hydroxylated α-Al2O3(0001), with 15.3 bridging OH per nm², reaction O-H* + Si(NMe2)4 → O-Si(NMe2)3* + HNMe2 (first ligand exchange), 1.37 nm² cell / r²SCAN+rVV10 / saddle-point distance R(H···N) of the bond formed in the reaction 1.05 Å / saddle-point distance R(Si···O) of the bond formed in the reaction 2.20 Å / TS bond length of the scissile O-H bond 2.27 Å / TS bond length of the scissile Si-N bond 1.91 Å
α-cristobalite SiO2(101) surface with a single-silanol density of 4.9 nm⁻², reaction O-H* + Co(iPr-amd)2 → O-Co(iPr-amd)* + HiPr-amd (first ligand exchange; iPr-amd = N,N'-diisopropylacetamidinato), A = 1.63 nm² per surface cell / r²SCAN+rVV10 / TS distance between the H and N atoms that become bonded 1.70 Å / TS distance between the Co and O atoms that become bonded 2.71 Å / d(O–H) at the TS (bond cleaved) 1.00 Å / TS bond length of the shorter of the two Co–N bonds that are cleaved 1.95 Å / R(Co-N) in the transition-state geometry, longer of the two bonds broken 2.29 Å / lower bound on the TS imaginary frequency 66 1/cm
β-Si3N4(0001) surface with 6.0 NH2/nm² and 6.0 NH/nm², reaction N-Zr(NMe2)3* + NH3 + NH3 → N-Zr(NH2)(NMe2)2* + HNMe2 + NH3 (co-reactant's ligand exchange; following N-H* + Zr(NMe2)4 → N-Zr(NMe2)3* + HNMe2; the grafted Zr is bonded to one NH and one NH2 of the surface), in-plane supercell area of 1.50 nm² / r²SCAN+rVV10 / H-N distance at the transition state (a bond that the reaction forms, shorter of two) 1.14 Å / H-N distance at the transition state (a bond that the reaction forms, longer of two) 1.49 Å / saddle-point distance R(Zr···N) of the bond formed in the reaction 2.32 Å / transition-state N-H bond length, shorter of the two bonds broken 1.16 Å / interatomic N-H distance at the TS for the longer of two bonds that break 1.54 Å / TS bond length of the scissile Zr-N bond 2.32 Å